Calculated properties

Calculations on a titanium atom occupying a hafnium lattice site neighboring a silicon atom occupying a hafnium lattice site in monoclinic hafnium dioxide (charge -1, spin 1/2, about C1 symmetry, nucleus: O with 1 Si at 1.65 Å, 1 Ti at 2.02 Å and 1 Hf at 2.08 Å, 2.02 Å from the atom with the most spin) with r2SCAN on HSE06 geometries (remark: in a test radical the isotropic part was over 25% off the all-electron value) yield a ¹⁷O isotropic hyperfine coupling constant of 2.59 MHz and an axial component of the ¹⁷O hyperfine tensor, (A∥ − A_iso)/2 of -1.14 MHz.
With DFT-HSE06, we obtain for the oxygen self-interstitial neighboring an yttrium atom occupying an aluminum lattice site in sapphire (aluminium oxide) (charge -1, spin 1/2, about C1 symmetry, nucleus: O with 3 Al at 1.79 to 1.90 Å and 1 Y at 2.11 Å, 3.86 Å from the atom with the most spin) (remark: this charge is never the stable one) a ¹⁷O isotropic hyperfine coupling constant of -11.3 MHz, an axial component of the ¹⁷O hyperfine tensor, (A∥ − A_iso)/2 of -5.63 MHz, a CQ(¹⁷O) of 3.31 MHz, an EFG asymmetry (Vxx − Vyy)/Vzz of 0.26, a N↑ − N↓ in the atom's Voronoi cell of 0.029 electrons and a s-orbital spin population in the atom's PAW sphere of 0.001 electrons.